Q: What does PBEsol give for CuGa5S8 (space group P-42m)?
A: The bulk modulus is 49 GPa.

Task: estimate the SevenNet-0 (machine-learned potential) result for tetragonal LiLa$_3$In$_4$ (space group I4mm).
Answer: bulk modulus 42 GPa

Q: What does PET-OMAD-S (machine-learned potential) give for trigonal TaMoN$_2$ (space group P3m1)?
A: The bulk modulus is 257 GPa.

Task: estimate the PET-OMat-S (machine-learned potential) result for hexagonal Ti$_4$ZnSnC$_2$ (space group P$\bar{6}$m2).
Answer: bulk modulus 122 GPa

Q: What does PET-OMAD-S (machine-learned potential) give for L12 LuAl$_3$?
A: The bulk modulus is 64 GPa.

Task: estimate the MACE-MPA-0 (machine-learned potential) result for orthorhombic Fe$_4$CoNi (space group Amm2).
Answer: bulk modulus 195 GPa

Q: What does MACE-MPA-0 (machine-learned potential) give for monoclinic Al$_3$P$_2$As (space group Cm)?
A: The bulk modulus is 89 GPa.

Task: estimate the SevenNet-l3i5+D3(BJ) (machine-learned potential) result for rhombohedral ScIn$_2$GaO$_6$ (space group R3).
Answer: bulk modulus 171 GPa

Q: What does GFN1-xTB (tight binding) give for Ag?
A: The bulk modulus is 113 GPa.
As measured, it has a bulk modulus of 100.7 GPa (298 K, isothermal).

Q: What does PET-OMAD-S (machine-learned potential) give for monoclinic Sc$_3$InAl$_2$N$_6$ (space group Cm)?
A: The bulk modulus is 152 GPa.

Task: estimate the PET-OMat-S (machine-learned potential) result for Mg2AlNbS6 (space group R3).
Answer: bulk modulus 50 GPa

Q: What does MACE-MPA-0 (machine-learned potential) give for trigonal LiInS$_2$ (space group P3m1)?
A: The bulk modulus is 34 GPa.

Task: estimate the MACE-MPA-0+D3(BJ) (machine-learned potential) result for orthorhombic SrPbZr$_2$O$_6$ (space group Pmm2).
Answer: bulk modulus 138 GPa

Task: estimate the PBEsol result for orthorhombic In$_2$BSbAs$_2$ (space group Imm2).
Answer: bulk modulus 64 GPa

Q: What does revPBE give for hexagonal BaBe$_3$O$_4$ (space group P$\bar{6}$2c)?
A: The bulk modulus is 125 GPa.

Q: What does Stillinger-Weber (force field) give for CdZn3SSe3 (space group R3m)?
A: The bulk modulus is 74 GPa.

Task: estimate the PBE result for CdZnGeO4 (space group Pmma).
Answer: bulk modulus 141 GPa

Task: estimate the PBE result for KLi2AuO2 (space group I4mm).
Answer: bulk modulus 53 GPa

Q: What does SevenNet-0 (machine-learned potential) give for tetragonal Cd$_3$SSe$_2$ (space group I$\bar{4}$m2)?
A: The bulk modulus is 47 GPa.

Task: estimate the PBE result for tetragonal GaBi (space group P4/mmm).
Answer: bulk modulus 42 GPa

Task: estimate the MACE-MPA-0 (machine-learned potential) result for trigonal CsNaI$_2$ (space group P$\bar{3}$m1).
Answer: bulk modulus 11 GPa

Q: What does PET-MAD-S 1.6 (machine-learned potential) give for trigonal InGa$_4$AlN$_6$ (space group P3m1)?
A: The bulk modulus is 182 GPa.

Q: What does PBEsol give for rhombohedral PbSi$_5$N$_8$ (space group R$\bar{3}$m)?
A: The bulk modulus is 252 GPa.

Q: What does LDA give for rock-salt ZrAs?
A: The bulk modulus is 136 GPa.